Calculated properties

Calculations on TiGa3 on ZnO(10-10) with r2SCAN with HSE06 band edges (remark: this method failed its lab check) yield an electron Schottky barrier of -0.27 eV and a hole Schottky barrier of 2.77 eV.